Computed values

Task: estimate the DFT (LDA) result for Si3GeS4Se4 (P1).
Answer: energy of mixing from GeSSe and SiSSe in the Pc structure 5.475 meV/atom